Simulation summary

Calculations on the (1 1 0) face of tetragonal intermetallic RuRhCo (I4mm, No. 107) (9.3 Å thick film) with DFT-PBEsol (remark: doubtful) yield a near-Fermi-level density of states (DOS, window half-width ≈ 0.2 eV) of 1.458 states/eV per atom, a DOS spin polarization near EF of -16.21 % and a maximum site-projected spin moment of 1.451 μ_B.
With r2SCAN+SOC, we obtain for the (1 0 0) face of orthorhombic intermetallic Pd₃AuIn (Cmcm, No. 63) (9.2 Å thick film) a near-Fermi-level density of states (DOS, window half-width ≈ 0.2 eV) of 0.500 states/eV per atom.